## Hf2ZrPt2Se10 in Cm
HSE06+D3 results
formation energy referenced to the C2/m phases of Hf3Pt2Se10 and Zr3Pt2Se10: 0.270 meV/atom